First-principles data

Task: estimate the r²SCAN+SOC result for Ni2Rh4Zn (C2/m).
Answer: magnetic anisotropy constant 0.62 MJ/m³, magnetic anisotropy energy 0.058 meV per magnetic atom, magnetic anisotropy field 3.3 T, magnetic hardness parameter 1.84 and bound on the energy product 46 kJ/m³

Q: What does r²SCAN with HSE06 band edges give for interstitial Zr in Ruddlesden-Popper Ba2ZrO4 (I4/mmm) (in the growth that favours it most) (remark: further charges may be stable)?
A: The formation energy with Fermi level at valence band top (charge +2) is -1.66 eV.

Q: What does r2SCAN give for Ti4CrBi2 (I4/mcm)?
A: The Curie temperature is 115 K.

Q: What does r²SCAN+SOC give for Ni2RhIr2 (C2/m)?
A: The orbital moments (spins along b, Ni) is 0.015 μB, the orbital moments (spins along b, Rh) is 0.012 μB, the orbital moments (spins along [1 0 0.04], Ni) is 0.017 μB and the orbital moments (spins along [1 0 0.04], Rh) is 0.009 μB.

Task: estimate the r²SCAN+rVV10 result for Fr3AuSe2 (R-3c).
Answer: field gradient Vzz (Au) -53.4 ×10²¹ V/m², field gradient's asymmetry (Au) 0.00, quadrupole coupling size (Au) 706 MHz and highest NQR line (Au) 353 MHz

Task: estimate the r²SCAN+rVV10 result for BaSrNiRh (R3m).
Answer: field gradient Vzz (Ba) -5.35 ×10²¹ V/m², field gradient's asymmetry (Ba) 0.00, quadrupole coupling size (Ba) 30.5 MHz, highest NQR line (Ba) 15.3 MHz, field gradient Vzz (Sr) 0.08 ×10²¹ V/m² and field gradient's asymmetry (Sr) 0.00

Task: estimate the r2SCAN result for MoPdPt (Pnma).
Answer: field gradient Vzz (Pt) -4.24 ×10²¹ V/m² and field gradient's asymmetry (Pt) 0.41

Q: What does r2SCAN give for the 193Ir Mössbauer spectrum of YTaIr (Imma)?
A: The quadrupole splitting (Ir) is -1.41 mm/s, the field gradient Vzz (Ir) is -8.72 ×10²¹ V/m² and the field gradient's asymmetry (Ir) is 0.53.

Q: What does r²SCAN+SOC give for MnAlGeO5 (Pnnm)?
A: The orbital moments (spins along a, Mn) is -0.017 μB.

Q: What does r²SCAN+SOC give for Ti2CrRh5 (Pbam)?
A: The orbital moments (spins along c, Cr) is 0.008 μB and the orbital moments (spins along a, Cr) is 0.019 μB.

Q: What does r²SCAN+SOC give for Mn3Si4 (I4/mmm)?
A: The magnetic anisotropy constant is 0.081 MJ/m³ and the magnetic anisotropy energy is 0.039 meV per magnetic atom.

Q: What does HSE06+SOC give for holes in Ba5Ta2O9(O2) (C2/c)?
A: The Seebeck coefficient at 300 K (doping 1e+18 per cm³) is 660 μV/K, the Seebeck coefficient at 300 K (doping 1e+19 per cm³) is 462 μV/K, the Seebeck coefficient at 300 K (doping 1e+20 per cm³) is 264 μV/K and the Seebeck coefficient at 300 K (doping 1e+21 per cm³) is 73 μV/K.